When BaSrSbCl (space group R3m) is calculated with PBEsol, the orientationally averaged effective hole mass (harmonic average) is 0.503 m_e, the shear modulus (VRH average) is 11.42 GPa, the VRH-averaged elastic modulus E is 29.47 GPa, the elastic stiffness coefficient c11 is 44.88 GPa and the elastic stiffness coefficient c12 is 21.40 GPa. We ran r2SCAN on Ni2PdCu3P6 (space group R-3) and found that its volume is 13.9 A^3/atom. We ran r2SCAN+rVV10 on GeC2N2S2 (space group P-1) and found that its volume is 19.0 A^3/atom. We ran PBEsol on InAl6P6As (space group R3m) and found that its shear sound speed (polycrystalline) is 3.774 km/s and its Debye temperature from elastic constants is 450.4 K. We ran PBEsol on Cs3K3Br2ClI3 (space group Cm) and found that its shear modulus (VRH average) is 5.95 GPa, its VRH-averaged elastic modulus E is 15.39 GPa, its Γ-point frequency of the computational cell's topmost phonon branch is 114.5 cm-1, its mixing energy relative to CsKBrI and CsKClI in the R3m structure is 0.924 meV atom⁻¹, its ν_VRH is 0.292 and its vL (polycrystal) is 2.421 km/s. When V3Cr5 (space group P4/mmm) is calculated with HISS+SOC, the theoretical energy gap is 0.00 eV. When LiLuC2O6 (space group R-3) (uniaxially strained by +2.4% along [0001], zero transverse strain) is calculated with HSE06, the theoretical energy gap is 6.59 eV. When TiNiGe (space group P-62m) is calculated with PBEsol, the average DOS within approximately ±0.2 eV of the Fermi level is 0.661 states/eV per atom, the shear modulus (VRH average) is 86.77 GPa, the VRH-averaged elastic modulus E is 223.5 GPa, the elastic stiffness coefficient c11 is 272.5 GPa, the elastic stiffness coefficient c12 is 118.7 GPa and the elastic stiffness coefficient c13 is 133.9 GPa. When CsAgO2 (space group C2/c) is calculated with AM05 (remark: doubtful), the conduction-band effective mass is 2.19 m_e. When Lu2Ni2Ga (space group Immm) is calculated with HSE06 (remark: doubtful: it includes the strain energy of another functional's geometry), the enthalpy of formation is -0.61 eV atom⁻¹. When ordered Cs0.75K0.25HS (space group R3m) is calculated with PBEsol, the enthalpy of formation is -0.79 eV atom⁻¹. When TaNb2Au6Ga3 (space group Cmmm) is calculated with r2SCAN, the lowest Γ-point phonon frequency excluding acoustic modes (imaginary reported as negative) is 53.08 cm-1. We ran PET-OMAD-S (machine-learned potential) on InSe (space group I4/mcm) and found that its Γ-point frequency of the computational cell's topmost phonon branch is 229.6 cm-1. We ran MACE-MPA-0 (machine-learned potential) on Sr2CdSe3 (space group Immm) and found that its volume is 28.9 A^3/atom. When Ca2ThS4 (space group Cmmm) is calculated with PBEsol, the volume is 26.6 A^3/atom. When Y2Cu2Te (space group P-6m2) is calculated with MACE-MPA-0 (machine-learned potential) (remark: without LO-TO splitting), the highest optical phonon frequency at Γ is 204 cm-1.